First-principles data

hexagonal Zr₅Sb₄ (P6₃/mcm) (after r2SCAN structural relaxation) was studied in LAK, where its resistivity–mean free path product for transport along a, constant-λ approximation equals 25.3 ×10⁻¹⁶ Ω m², its c-axis ρ₀λ figure of merit in the constant-mean-free-path approximation equals 12.7 ×10⁻¹⁶ Ω m² and its constant-mean-free-path ρλ (harmonic mean over the three principal axes) equals 19.0 ×10⁻¹⁶ Ω m².
orthorhombic LuZn₃ (Pnma) (r2SCAN-optimized geometry with lattice parameters b < a < c) was studied in HSE06, where its resistivity–mean free path product for transport along a, constant-λ approximation equals 15.2 ×10⁻¹⁶ Ω m², its ρλ along the b axis at constant λ equals 12.8 ×10⁻¹⁶ Ω m², its c-axis ρ₀λ figure of merit in the constant-mean-free-path approximation equals 25.2 ×10⁻¹⁶ Ω m² and its constant-mean-free-path ρλ (harmonic mean over the three principal axes) equals 16.4 ×10⁻¹⁶ Ω m².
Within LAK, monoclinic WAl₄ (Cm) (after r2SCAN structural relaxation, unit cell with c < a < b) is found to have a constant-mean-free-path ρλ (harmonic mean over the three principal axes) of 33.9 ×10⁻¹⁶ Ω m².
hexagonal HfNiGa (P-62m) (after r2SCAN structural relaxation) was studied in r²SCAN, where its resistivity–mean free path product for transport along a, constant-λ approximation equals 352 ×10⁻¹⁶ Ω m², its c-axis ρ₀λ figure of merit in the constant-mean-free-path approximation equals 8.85 ×10⁻¹⁶ Ω m² and its constant-mean-free-path ρλ (harmonic mean over the three principal axes) equals 25.3 ×10⁻¹⁶ Ω m².